DFT results

DFT-HSE06 predicts that LiFeSe2 (space group Pna21) has a site magnetic moment (max.) of 3.76 μ_B, a spontaneous magnetization of 0.00 T and an energy by which FM order is favored over the best competing order of -320 meV per magnetic atom.
r2SCAN+U gives NaCo2Mo2O10H3 (space group C2/m) a site magnetic moment (max.) of 2.62 μ_B, a spontaneous magnetization of 0.00 T and an energy by which FM order is favored over the best competing order of -3 meV per magnetic atom.